- ZnGa3ON3 in P1: HSE06 HSE06 conduction-band complexity factor 1, HSE06 conduction-band effective mass in the light-mass direction 0.21 m0, me* (HSE06, heaviest direction) 0.22 m0, minimum same-k energy spacing from the lowest conduction band to the next near the conduction band minimum in HSE06 1.89 eV, assured Nv*K* for electrons (HSE06) 1, assured electron density-of-states effective mass (HSE06) 0.21 m0
- Ga2 Ge1 Mg1 N4 in Pmn2₁: HSE06 HSE06 conduction-band complexity factor 1, HSE06 conduction-band effective mass in the light-mass direction 0.23 m0, me* (HSE06, heaviest direction) 0.24 m0, minimum same-k energy spacing from the lowest conduction band to the next near the conduction band minimum in HSE06 2.31 eV, assured Nv*K* for electrons (HSE06) 1, assured electron density-of-states effective mass (HSE06) 0.23 m0